an excess Mo atom in non-crystalline Zr$_2$Al$_2$O$_7$ (q = +6, midgap Fermi level, mean over the most stable site in each supercell) was studied in DFT (r2SCAN) (remark: not checked against measurements; a learned potential made the glass), where its E$_{sol}$ vs. bulk Mo equals 3.99 eV and its solution energy relative to a free molybdenum atom equals -1.63 eV.

an additional ruthenium atom in an amorphous SiOCN matrix containing 11% hydrogen (q = +3, midgap Fermi level, mean over the most stable site in each supercell) was studied in r²SCAN+rVV10 on r²SCAN geometries (remark: not checked against measurements; the glass is a bond-switching model), where its E$_{sol}$ vs. bulk Ru equals 9.28 eV and its solution energy relative to a free ruthenium atom equals 2.61 eV.

Within PBEsol on r²SCAN geometries, a manganese dopant on a titanium site in titanium nitride [Fm$\bar{3}$m] (remark: not checked against measurements) is found to have an E$_{sol}$(Mn), μ_Mn = E$_{bulk}$(Mn), μ_Ti = E$_{bulk}$(Ti) of 3.65 eV.

A nickel dopant on a silicon site in titanium disilicide [Fddd] was studied in PBEsol on r²SCAN geometries (remark: not checked against measurements), where its E$_{sol}$(Ni), μ_Ni = E$_{bulk}$(Ni), μ_Si = E$_{bulk}$(Si) equals 1.34 eV.